First-principles data

| compound | space group | case | method | remark | result |
|---|---|---|---|---|---|
| potassium gallium yttrium oxide K2GaYO4 | P2/m, #10 | - | DFT-LDA | - | conduction-band effective mass 0.34 m0 |
| CaGeO3 perovskite | Pnma, #62 | ε_biax = -2.25% in the (100) plane | r2SCAN+D3(BJ) | without LO-TO splitting | highest phonon wavenumber at q = 0 (without LO–TO splitting) 841 cm-1 |
| chromium tungsten antimonide Cr3WSb8 | P422, #89 | -3.6% biaxial strain in (110), no Poisson relaxation | r2SCAN meta-GGA | - | density of states N(E) averaged over approximately EF ± 0.4 eV 0.500 states/eV per atom; spin polarisation near the Fermi level 23.26 %; largest atomic spin magnetic moment 3.413 Bohr magnetons; E_strained − E_unstrained 35.39 meV/atom; mean in-plane stress σ∥ (positive = tensile) -5.019 GPa |
| zirconium titanium lead arsenide Zr2Ti2PbAs | I4mm, #107 | at the lattice parameters of Zr2Ti2PbSb | WC | - | density of states N(E) averaged over approximately EF ± 0.2 eV 0.916 states/eV per atom |
| Mg-Rh-Pd-In compound Mg3Rh2PdIn3 | P-62m, #189 | - | mBEEF | - | density of states N(E) averaged over approximately EF ± 0.2 eV 0.415 states/eV per atom |
| RbTlCuAuI4 | C2 | - | HSE06 hybrid DFT | - | maximum zone-centre vibrational frequency of the computational cell 242.6 cm-1 |
| gallium aluminum nitride GaAl3N4 | R3m, #160 | at p = 4 GPa | DFT (PBEsol) | - | volume per atom 10.5 Å3/atom |
| magnesium mercury selenide MgHgSe2 | I-42d, #122 | - | DFT-LDA | - | lowest zone-centre optic mode frequency (negative when imaginary) 17.25 cm-1 |